Calculated properties

Within r2SCAN molecular dynamics, the recoil ejection of HfCl from the surface of surface-chlorinated monoclinic HfO2(-111), Cl coverage 2.3 terminal + 6.9 bridging per nm² (kick along the outward normal to the group HfCl as a whole with ligands that it shared with its neighbours, which has 6 Hf-O, 1 Hf-Cl and 1 Cl-Hf bonds to the surface and whose Hf lies 2.88 Å below the highest atom, 1.31 nm² cell at 0 K, one trajectory after a recoil of 15.58 eV, the departing fragment being the kicked atoms with any ligands that hung on them, less any that have broken away) (remark: may be off, as the trajectory didn't conserve energy well) is found to have a fragment magnetic moment from atomic-sphere integration, t = 344.68 fs of 0.00 μ_B and a fragment magnetic moment from atomic-sphere integration, t = 392.68 fs of 0.03 μ_B.
Within r2SCAN molecular dynamics, the recoil ejection of SiHCl2 from the surface of (110) face of silicon with every top atom singly terminated by hydrogen and a subsequent HCl loading of 2.4 nm⁻² (kick along the outward normal to the group SiHCl2 as a whole, which has 1 Si-Si bond to the surface and whose Si lies 1.19 Å below the highest atom, 1.25 nm² cell at 0 K, one trajectory after a recoil of 6.352 eV, the departing fragment being the kicked atoms with any ligands that hung on them, less any that have broken away) is found to have a fragment magnetic moment from atomic-sphere integration, t = 16.19 fs of 0.00 μ_B, a fragment magnetic moment from atomic-sphere integration, t = 31.59 fs of 0.00 μ_B, a fragment magnetic moment from atomic-sphere integration, t = 49.19 fs of 0.00 μ_B, a fragment magnetic moment from atomic-sphere integration, t = 68.99 fs of 0.00 μ_B, a fragment magnetic moment from atomic-sphere integration, t = 93.19 fs of 0.00 μ_B and a fragment magnetic moment from atomic-sphere integration, t = 117.39 fs of 0.00 μ_B.
Within r2SCAN molecular dynamics, the recoil ejection of SiF from the surface of rearranged form of amorphous SiO2 with F (kick along the outward normal to the group SiF as a whole, which has 3 Si-O bonds to the surface and whose Si lies 1.22 Å below the highest atom, 1.45 nm² cell at 0 K, one trajectory after a recoil of 23.14 eV, the departing fragment being the kicked atoms with any ligands that hung on them, less any that have broken away) (remark: a learned potential made the glass) is found to have a fragment magnetic moment from atomic-sphere integration, t = 5.57 fs of 0.00 μ_B, a fragment magnetic moment from atomic-sphere integration, t = 11.29 fs of 0.00 μ_B, a fragment magnetic moment from atomic-sphere integration, t = 18.46 fs of 0.25 μ_B, a fragment magnetic moment from atomic-sphere integration, t = 26.48 fs of 0.45 μ_B, a fragment magnetic moment from atomic-sphere integration, t = 37.3 fs of 0.53 μ_B and a fragment magnetic moment from atomic-sphere integration, t = 50.9 fs of 0.54 μ_B.